First-principles data

α-cristobalite SiO2(101) with 4.9 single silanols per nm², band of the bend of OH bonded to Si (mixed with the rock of CH3 bonded to N; the higher in wavenumber of 2 such; one mode per cell) at the reacting site before the step O-Hf(C5H5)(NMe2)2* → O-HfH(C5H5)(NMe2)* + MeN=CH2 (earlier: HfCp(NMe2)3 binds at O-H and loses NMe2 as HNMe2), 1.6 nm² cell by rev-vdW-DF2 (remark: such values missed their lab check in r2SCAN+rVV10) -> harmonic frequency ω 1177 1/cm
diamond cubic Si (space group Fd-3m), interstitial N next to interstitial N, charge 0, C2h symmetry, local vibrational mode: the 3rd highest of 8, shared by the defect's N and N by HSE06 at r²SCAN's lattice -> ω_harm (64-site cell, 1 k-point) 787 1/cm